Simulation summary

Crystal, Space group, Case, Method, Remark, Result
Pd₂CuV, "P4/mmm, No. 123", -, HSE06, doubtful: the cell and its end members may not have kept one structure, mixing energy relative to VCu₃ and VPd₃ in the P4/mmm structure -102.0 meV per atom
Ba2LaTaO6, C2/m, -1% biaxial strain in the (001) plane, r2SCAN, -, distance from O to its farthest first-shell neighbor 2.002 Å; out-of-plane strain ε_⊥ for the (001) orientation 1.020 %
SnCoCuAu, "P3m1, No. 156", at 5 GPa, r2SCAN, -, ρλ perpendicular to the c-axis 12.43 10⁻¹⁶ Ω m²; ρλ along the c-axis 18.44 10⁻¹⁶ Ω m²
YBa₂O₃F, "P4/nmm, No. 129", -, SevenNet-l3i5 (machine-learned potential), -, enthalpy of formation -3.2 eV per atom